DFT results

Compound & Symmetry & System & Functional & Remark & Result \\
\hline
Ti on W's site beside an adatom of H in free-standing monolayer 2H-WS2 & - & - & hybrid DFT (HSE06) & the same atoms are lower as another defect; such sites, shapes and spins missed their lab check & shortest Ti–S bond length, charge state 0 2.38 Å; q$_{Bader}$(Ti), charge state 0 1.68 e; shortest H–S bond length, charge state 0 1.35 Å; h_H above the outer atomic plane (q = 0) 1.23 Å; q$_{Bader}$(H), charge state 0 0.08 e; overall spin moment when the charge is -1 0.0 μ_B \\
zinc-blende CdS & F-43m & interstitial Ti & DFT (r2SCAN) & - & d$_{min}$(Ti–S), q = +4 2.29 Å; d$_{min}$(Ti–S), q = +3 2.38 Å; d$_{min}$(Ti–S), q = +2 2.48 Å \\
rhombohedral MoS$_2$ & - & interstitial Ti (Ti$_\text{i}$) & r2SCAN+rVV10 & - & d$_{min}$(Ti–S), q = +2 2.42 Å \\